First-principles data

compound & space group & system & functional & result \\
\hline
Rb$_{2}$LiYBr$_{6}$ & Fm-3m & in the Rb$_{2}$LiYCl$_{6}$ lattice & DFT (PBEsol) & calculated direct gap E$_{g}$,dir 3.781 eV \\
Al$_{3}$InP$_{3}$Sb & Pmm2 & - & GFN1-xTB (tight binding) & bulk modulus B 71 GPa \\